Q: What does r2SCAN molecular dynamics give for a recoiling S atom in WS2 (2H polytype, bonded to 3 W, 150-atom cell at 0 K, at r2SCAN+rVV10's lattice, kicked along [0.8 -1 0.2 -0.14], 60° from pointing at a bonded neighbour, on a line that passes 1.4 Å from the S atom 2.8 Å ahead, one trajectory after a recoil of 14.3 eV)?
A: The PKA kinetic energy at t = 3.65 fs is 13.62 eV, the PKA kinetic energy at t = 6.16 fs is 12.57 eV, the PKA kinetic energy at t = 8.78 fs is 11.24 eV, the PKA kinetic energy at t = 11.56 fs is 9.84 eV, the PKA kinetic energy at t = 17.73 fs is 7.52 eV and the PKA kinetic energy at t = 26.43 fs is 6.21 eV.

Task: estimate the r2SCAN molecular dynamics result for a struck Al lattice atom in aluminum antimonide (AlSb) in F-43m, cubic (bonded to 4 Sb, 144-atom cell at 0 K, kicked along [0.27 -0.77 1], 48° from pointing at a bonded neighbour, on a line that passes 1.1 Å from the Al atom 4.2 Å ahead, one trajectory after a recoil of 9.95 eV).
Answer: PKA kinetic energy at t = 405.86 fs 0.21 eV and PKA kinetic energy at t = 610.39 fs 0.21 eV